compound  symmetry  system  functional  remark  result
Co₃Si  Pm3̄m  -  DFT-PBEsol  -  density of states within about 0.2 eV of the Fermi energy 1.376 states/eV per atom; Fermi velocity averaged over the Fermi surface 1.929 10⁵ m/s; spin polarisation in the vicinity of the Fermi level -33.88 %; largest atomic spin magnetic moment 0.371 Bohr magnetons
LaPt2Ga  P63/mmc  -  DFT (LDA)  -  density of states within about 0.2 eV of the Fermi energy 0.469 states/eV per atom
ScHf₄Rh₅  P4/mmm  -  DFT (LDA)  -  density of states within about 0.2 eV of the Fermi energy 0.873 states/eV per atom
(001)-oriented NiCuAl surface  Cmcm  9.5-Å-thick slab  hybrid DFT (HSE06)  -  density of states within about 0.2 eV of the Fermi energy 0.299 states/eV per atom
(101)-oriented LuPb₂ surface  I4/mmm  3.6-Å-thick slab  r²SCAN+rVV10+SOC  -  density of states within about 0.2 eV of the Fermi energy 0.616 states/eV per atom
(100)-oriented Sc₂Pt₂In surface  P4/mbm  11.3-Å-thick slab  DFT (r2SCAN)  doubtful  density of states within about 0.2 eV of the Fermi energy 0.485 states/eV per atom
Nb5Cr  Cmmm  (010) surface, 20.0 Å film  hybrid DFT (HSE06)  -  density of states within about 0.2 eV of the Fermi energy 0.959 states/eV per atom
MnRh2Al  Fm-3m  (110) surface, 6.3 Å film  r²SCAN+rVV10  -  density of states within about 0.2 eV of the Fermi energy 0.591 states/eV per atom; largest atomic spin magnetic moment 4.190 Bohr magnetons
(100)-oriented CoPtCu₂ surface  I4̄m2  7.4-Å-thick slab  DFT (LDA)  -  density of states within about 0.2 eV of the Fermi energy 1.172 states/eV per atom; spin polarisation in the vicinity of the Fermi level -70.42 %; largest atomic spin magnetic moment 1.883 Bohr magnetons
(001)-oriented TiMnSb surface  P4/nmm  18.1-Å-thick slab  WC  -  density of states within about 0.2 eV of the Fermi energy 0.514 states/eV per atom
Ag₃Sn  -  (0001)-cut slab, thickness ≈ 7 Å, Pb substituted for the outermost Sn  LDA (VWN)  doubtful  density of states within about 0.2 eV of the Fermi energy 0.417 states/eV per atom
Ti₂RuSi₂  -  (100)-cut slab, approximately 9 Å thick, indexed in the ordered unit cell, with Ta on the outermost Ti sites  MS1  -  density of states within about 0.2 eV of the Fermi energy 0.444 states/eV per atom
Ni₂AuCu₈  -  (001)-cut slab, film thickness ~11 Å, plane indexed on the ordered lattice  HSE03  -  density of states within about 0.2 eV of the Fermi energy 0.304 states/eV per atom
GdPdSb  -  (101̄0)-cut slab, thickness ≈ 8 Å, Pt substituted for the outermost Pd  DFT (r2SCAN)  -  density of states within about 0.2 eV of the Fermi energy 0.334 states/eV per atom; spin polarisation in the vicinity of the Fermi level 38.83 %; largest atomic spin magnetic moment 6.896 Bohr magnetons
(100)-oriented TiPt₇ surface  I4/mmm  3.9-Å-thick slab  DFT-PBEsol  doubtful  density of states within about 0.2 eV of the Fermi energy 1.277 states/eV per atom
PdGeBi  C2/m  -  r²SCAN+rVV10  -  density of states within about 0.2 eV of the Fermi energy 0.340 states/eV per atom